Computed values

[HSE12] CaFe2Si2 (I4/mmm, no. 139), +1% axial strain in the [100] direction (remark: doubtful): volume = 17.3 Å³/atom
[SevenNet-l3i5 (machine-learned potential)] NiCuTe (F-43m, no. 216), under 15 GPa: volume = 15.0 Å³/atom
[hybrid DFT (HSE06)] YNiP2 (I-4m2, no. 119): volume = 16.4 Å³/atom
[DFT (PBEsol)] MgPb3SnS5 (R3m, no. 160): volume = 23.7 Å³/atom
[rev-vdW-DF2] AsTeCl (P6_3mc, no. 186): volume = 27.0 Å³/atom
[DFT (r2SCAN)] Cr6S (P-31m, no. 162): volume = 12.2 Å³/atom
[MS1] MgZnO2 (Cmmm, no. 65): volume = 12.5 Å³/atom
[DFT (PBEsol)] Mg5Co (P4/mmm, no. 123): volume = 19.1 Å³/atom